Calculated properties

formula; functional; remark; Si-F bond length in the transition state (breaking bond) [Å]; absolute value of the transition-state imaginary frequency, frozen slab [cm⁻¹]; net charge on the adsorbate at the saddle point (Bader partitioning) [e]; zero-point energy contribution to the forward activation barrier [eV]
SiF3CH3_ads → SiF2CH3_ads + F_ads step on the Ru/Si-terminated surface of CsCl-type RuSi(110); rev-vdW-DF2; -; 2.03; 77; -0.51; -0.05
F atom transfer from adsorbed SiF2I to the Si-terminated (112) surface of tetragonal WSi2, leaving SiFI*; rev-vdW-DF2; -; 1.76; 6; -0.46; -0.02
*SiCl2F2 → *SiCl2F + *F on TaSi2(10-12) (Si-terminated); rev-vdW-DF2; the saddle is mainly another motion than the bond's breaking; 1.73; 46; -0.40; -0.03
*SiHF3 → *SiHF2 + *F on NbSi2(10-12) (Si-terminated); rev-vdW-DF2; -; 2.67; 400; -1.06; -0.08
bond scission in SiF2N(CH3)2* yielding SiFN(CH3)2* + F* on hexagonal MoSi2(10-11) terminated by Si atoms; rev-vdW-DF2; "the surface itself rearranges; the barrier may be too low, as DFT didn't follow the whole path"; 2.48; 27; -1.11; -0.04
*SiF2CH3 → *SiFCH3 + *F on NiSi2(111) (Si-terminated); rev-vdW-DF2; -; 1.88; 73; -0.34; -0.03
the reaction SiF3* → SiF2* + F* on Si/Ti-terminated C54-TiSi2(131) (axes a < b < c); rev-vdW-DF2; -; 2.19; 168; -0.79; -0.02
elementary step SiF4* + * → SiF3* + F* on Mo(111); rev-vdW-DF2; DFT didn't follow the whole path; 1.61; 91; -0.29; -0.03
the reaction SiClF3* → SiClF2* + F* on Si-terminated IrSi(011) (axes b < a < c); rev-vdW-DF2; -; 1.70; 123; -0.32; -0.03
SiF2* → SiF* + F* on Co/Si-terminated CoSi(100); rev-vdW-DF2; -; 2.15; 120; -0.41; -0.03
surface reaction SiHF3* → SiHF2* + F* on the Si-terminated PtSi(011) surface (axes b < a < c); rev-vdW-DF2; -; 1.80; 149; -0.30; -0.05
the reaction SiF3CH3* → SiF2CH3* + F* on W(110); rev-vdW-DF2; DFT didn't follow the whole path; 1.68; 107; -0.34; -0.03
elementary step SiF2* + * → SiF* + F* on Ir(111); rev-vdW-DF2; -; 2.47; 180; 0.52; -0.03
*SiF2N(CH3)2 → *SiFN(CH3)2 + *F on Mo3Si(110) (Si-terminated); rev-vdW-DF2; -; 2.45; 92; -0.97; -0.04